formula & symmetry & system & functional & remark & RPA adsorption energy of CO [eV] \\
\hline
Ni6Zn5Al & C2/m & (001) surface, sites: 2 & RPA, on RPBE's structures & - & -1.17 \\
Sc$_{2}$ZrN$_{3}$(101) & Immm, #71 & - & RPA, on RPBE's structures & - & -1.10 \\
LiAg5Cd4 & P-1 & (001) surface & RPA, on RPBE's structures & relaxed again to a volume 9% larger than its try's & 0.07 \\
BaAg$_{2}$SnTe$_{4}$(010) & I222, #23 & sites: 1 & the study of adsorption in the RPA (on RPBE's orbitals and r2SCAN's structures) & - & -0.23 \\
AuCu3-type TmPt$_{3}$(111) & - & sites: 2 & RPA, on RPBE's structures & - & -1.54 \\
ZrGeSi & Cmcm & (131) surface & RPA, on RPBE's structures & - & -0.90 \\
Pd$_{2}$SnAs(100) & P2$_{1}$/c, #14 & sites: 2 & RPA, on RPBE's structures & - & -0.27 \\
Li$_{4}$GaGe(10$\bar{1}$1) & P6/mmm, #191 & - & RPA, on RPBE's structures & - & -0.52 \\
Nd2Ni2Al & Immm & (001) surface & RPA, on RPBE's structures & - & -1.01 \\
LaIr$_{2}$(111) & Fd$\bar{3}$m, #227 & - & RPA, on RPBE's structures & - & -2.41 \\
BaPt$_{2}$Al(100) & Pmmn, #59 & - & RPA, on RPBE's structures & - & -1.28 \\
HoRh$_{6}$GeSi$_{3}$(0001) & P$\bar{6}$m2, #187 & sites: 2 & RPA, on RPBE's structures & - & -2.19 \\
Pt$_{3}$Tl$_{2}$(0001) & P6$_{3}$/mmc, #194 & sites: 1 & RPA, on RPBE's structures & - & -1.55 \\
TbPdGa$_{2}$(110) & Cmcm, #63 & - & RPA, on RPBE's structures & - & -0.83 \\
SrLaPd & Cmcm & (010) surface & RPA, on RPBE's structures & - & -1.26 \\
Y$_{2}$CuTe(010) & Cmcm, #63 & sites: 1 & RPA, on RPBE's structures & - & -0.45 \\
Rb$_{4}$AuS(0001) & R$\bar{3}$m, #166 & sites: 1 & the study of adsorption in the RPA (on RPBE's orbitals and r2SCAN+rVV10's structures) & - & -0.04 \\
Tb$_{3}$Be$_{2}$Ge$_{4}$(001) & C2/m, #12 & - & RPA, on RPBE's structures & - & -0.54 \\
TaNbW & Fmm2 & (001) surface & RPA, on RPBE's structures & - & -2.50 \\
Tb$_{2}$FeC$_{4}$(110) & Ibam, #72 & - & RPA, on RPBE's structures & - & -1.12 \\
LiSr2Hg & Amm2 & (001) surface & RPA, on RPBE's structures & relaxed again to a volume 9% larger than its try's & -0.99 \\
Zr2Zn3Ga3 & Pmmm & (001) surface & RPA, on RPBE's structures & - & -0.99 \\
Rh$_{3}$Cu$_{2}$Sb(11$\bar{2}$1) & P$\bar{6}$2m, #189 & sites: 2 & RPA, on RPBE's structures & - & -1.70 \\
Zr$_{2}$Ga(101) & I4/mcm, #140 & - & RPA, on RPBE's structures & - & -2.69 \\
MgTa$_{2}$N$_{3}$(0001) & P6$_{3}$/mcm, #193 & - & RPA, on RPBE's structures & - & -1.57 \\
Ti6Ga2C & P-3m1 & (0001) surface, sites: 2 & RPA, on RPBE's structures & - & -2.26 \\
TiCrC$_{2}$(10$\bar{1}$4) & R$\bar{3}$m, #166 & sites: 2 & RPA, on RPBE's structures & - & -0.48 \\
HfMoZn$_{4}$(110) & F$\bar{4}$3m, #216 & sites: 2 & RPA, on RPBE's structures & - & -2.19 \\
LaRh$_{2}$Al$_{3}$(11$\bar{2}$1) & P6/mmm, #191 & sites: 2 & RPA, on RPBE's structures & - & -1.18 \\
Zr$_{6}$CN$_{2}$(001) & P4$_{2}$/mnm, #136 & sites: 2 & RPA, on RPBE's structures & - & -1.97 \\
Sr$_{2}$RhZn(0001) & R3m, #160 & - & RPA, on RPBE's structures & - & -0.31 \\
ErCoC$_{2}$(111) & Amm2, #38 & - & RPA, on RPBE's structures & - & -1.99 \\